First-principles data

HSE06 on r2SCAN+rVV10 geometries predicts that tetragonal (P42/nmc) ZrO2 doped with 6.25 at.% Si (cation basis) (lattice-matched to the polar phase's (001) plane under +2% biaxial strain, own minimum-energy orientation, cation disorder from a single Zr30Si2O64 SQS) (remark: the same calculation in r2SCAN+rVV10 missed its lab check; the tetragonal cell is distorted, and is tetragonal only on average) has a relative phase energy with the monoclinic film taken as zero of 43.2 meV per formula unit.

r²SCAN gives antipolar orthorhombic (Pbca) Hf0.5Zr0.5O2 with Ge on 6.25% of the cation sites (clamped to the polar phase's (001) plane at +3% biaxial strain, in its own lowest orientation, one quasi-random Hf15Zr15Ge2O64 cell) (remark: not checked against measurements) a relative phase energy with the monoclinic film taken as zero of 147.0 meV per formula unit.

r2SCAN+rVV10 gives t-ZrO2:Gd (P42/nmc) with 6.25% Gd on the cation sublattice and 1.56% charge-compensating V_O on the O sublattice (lattice-matched to the polar phase's (111) plane under +3% biaxial strain, own minimum-energy orientation, cation disorder from a single Zr30Gd2O63 SQS) (remark: this method missed its lab check; the tetragonal cell is distorted, and is tetragonal only on average) a relative phase energy with the monoclinic film taken as zero of 9.2 meV per formula unit.

PBEsol gives t-Hf0.5Zr0.5O2:Al (P42/nmc) with 6.25% Al on the cation sublattice and 1.56% charge-compensating V_O on the O sublattice (lattice-matched to the polar phase's (111) plane under +3% biaxial strain, own minimum-energy orientation, cation disorder from a single Hf15Zr15Al2O63 SQS) (remark: the same calculation in r2SCAN+rVV10 missed its lab check; the tetragonal cell is distorted, and is tetragonal only on average) a relative phase energy with the monoclinic film taken as zero of 22.1 meV per formula unit.